Calculated properties

Crystal	System	Method	Remark	Result
low-density non-crystalline InGaZnO4 (mass density 5.53 g/cm³)	Zn atom (bonded to 4 O; 3.97 Å from the defect) at an O vacancy (charge 0; the missing O was bonded to 1 In, 2 Ga and 1 Zn; nearest metals Zn at 1.5 Å, Ga at 1.7 Å, Ga at 2.3 Å, In at 2.4 Å and Ga at 3.7 Å)	LAK on r2SCAN geometries	such values missed their lab check; a learned potential made the glass	⁶⁷Zn NMR quadrupolar coupling parameter C_Q 24.6 MHz
amorphous In-Ga-Zn oxide (In:Ga:Zn = 1:1:4)	Zn atom (bonded to 4 O; 2.68 Å from the defect) at interstitial H (charge -1; as H on metal; nearest metals Zn at 1.7 Å, Zn at 1.8 Å, Zn at 2.2 Å, Zn at 2.7 Å and Zn at 2.9 Å)	DFT-r2SCAN	such values missed their lab check; a learned potential made the glass; usually not the lowest form at this charge	⁶⁷Zn NMR quadrupolar coupling parameter C_Q 22.8 MHz; quadrupolar asymmetry 0.74
amorphous In-Ga-Zn oxide (In:Ga:Zn = 1:3:2)	Zn atom (bonded to 4 O; 2.98 Å from the defect) at an O vacancy holding two H (charge +2; as one H on metal and a hydroxyl; the missing O was bonded to 2 Ga and 1 Zn; nearest metals Ga at 1.7 Å, Zn at 1.9 Å, Ga at 2.5 Å, Ga at 3.1 Å and In at 3.5 Å)	LAK on r2SCAN geometries	such values missed their lab check; a learned potential made the glass	⁶⁷Zn NMR quadrupolar coupling parameter C_Q -27.2 MHz
amorphous 4:2:3 indium-gallium-zinc oxide	Zn atom (bonded to 4 O at 1.92 to 2.11 Å), defect-free, quenched sample 6	DFT-r2SCAN	such values missed their lab check; a learned potential made the glass	⁶⁷Zn NMR quadrupolar coupling parameter C_Q 51.8 MHz; quadrupolar asymmetry 0.28
amorphous gallium zinc oxide with an atomic Ga:Zn ratio of 5:1	Zn atom (bonded to 4 O; 2.48 Å from the defect) at an O vacancy holding two H (charge +2; as one H on metal and a hydroxyl; the missing O was bonded to 2 Ga and 2 Zn; nearest metals Ga at 1.8 Å, Zn at 2.2 Å, Ga at 2.3 Å, Zn at 2.5 Å and Ga at 3.2 Å)	DFT-r2SCAN	such values missed their lab check; a learned potential made the glass	⁶⁷Zn NMR quadrupolar coupling parameter C_Q -17.0 MHz; quadrupolar asymmetry 0.79
amorphous 5:1:6 indium-gallium-zinc oxide	Zn atom (with a share of the trapped electrons; neighbours O at 1.93, 2.00 and 2.07 Å; nearest metal In at 2.54 Å; 1.54 Å from the defect) at an O vacancy (charge 0; the missing O was bonded to 1 In and 3 Zn; nearest metals In at 1.5 Å, Zn at 1.5 Å, Zn at 2.4 Å, Zn at 2.9 Å and In at 3.5 Å)	HSE06 on r2SCAN geometries	such values missed their lab check; a learned potential made the glass; it may ionize in a larger cell	⁶⁷Zn NMR quadrupolar coupling parameter C_Q 20.6 MHz; quadrupolar asymmetry 0.24
amorphous indium zinc oxide with an atomic In:Zn ratio of 1:3	Zn atom (bonded to 3 O and 1 H; to 3 O without the defect; 1.65 Å from the defect) at interstitial H (charge -1; as H on metal; nearest metals Zn at 1.6 Å, Zn at 1.7 Å, In at 2.7 Å, Zn at 2.7 Å and In at 2.8 Å)	DFT-r2SCAN	such values missed their lab check; a learned potential made the glass; usually not the lowest form at this charge	⁶⁷Zn NMR quadrupolar coupling parameter C_Q 18.7 MHz; quadrupolar asymmetry 0.39
amorphous 1:1:2 indium-gallium-zinc oxide	Zn atom (bonded to 4 O; to 5 O without the defect; 2.37 Å from the defect) at an O vacancy (charge 0; the missing O was bonded to 1 In, 1 Ga and 1 Zn; nearest metals Ga at 1.4 Å, In at 1.8 Å, Zn at 2.4 Å, Zn at 3.2 Å and Zn at 3.3 Å)	HSE06 on r2SCAN geometries	such values missed their lab check; a learned potential made the glass	⁶⁷Zn NMR quadrupolar coupling parameter C_Q 31.0 MHz